Simulation summary

Calculations on Ru3Si [Fm-3m, #225] with WC yield a net moment of 0.39 μB per atom.

Calculations on LiSmS2 [R-3m, #166] with PBEsol+U yield a net moment of 1.26 μB per atom.

With r2SCAN+D3(BJ), we obtain for V2Sn3Se10 [P-3m1, #164] (pressurized to 8 GPa) a net moment of 0.16 μB per atom.

With r2SCAN+rVV10, we obtain for trigonal FeGa2S4 (↑↓↑↓ spin stacking of (10-10) planes) a net moment of 0.00 μB per atom.

Calculations on Cr2TiZr2N5 [R3m, #160] with GGA-PBEsol yield a net moment of 0.39 μB per atom.

With r2SCAN+rVV10, we obtain for CuMoO4 [C2/c, #15] a net moment of 0.17 μB per atom.

Calculations on NbNi4 [R-3m] with DFT-LDA yield a net moment of 0.33 μB per atom.

With mTASK, we obtain for Sr2CrNbO6 [C2/m] (spins alternating (001) planes) a net moment of 0.00 μB per atom.

With GGA-PBEsol, we obtain for Ti3Cu2In3 [P-62m, #189] a net moment of 0.01 μB per atom.

Calculations on EuOBr [R-3m, #166] with GGA-PBEsol yield a net moment of 2.00 μB per atom.

With WC, we obtain for rhombohedral BiFeO3 ((11-20) biaxial strain, ε = +2%) a net moment of 0.00 μB per atom. When BiFeO3 (perovskite) is measured, the saturation moment per atom is 0.01 μB (in a saturating field, 5 K, weak ferromagnetism of canted antiferromagnet, epitaxial film, SQUID magnetometry).

Calculations on MoP2 [Pa-3, #205] with TPSS yield a net moment of 0.74 μB per atom.

Calculations on D019 Mn3Ge with LAK yield a net moment of 2.68 μB per atom. In the lab, Mn3Ge (D0_22, I4/mmm) shows a saturation moment per atom of 0.23 μB (298 K, composition Mn3.4Ge).

With rMGGAC, we obtain for NbCo2Sb [Fm-3m] a net moment of 1.00 μB per atom.

With GGA-PBEsol, we obtain for Fe5Co2Ni [I4/mmm, #139] ((001) biaxial strain, ε = -2%) a net moment of 2.15 μB per atom.

With r²SCAN, we obtain for FeCoB2 [Amm2] (remark: doubtful) a net moment of 0.12 μB per atom.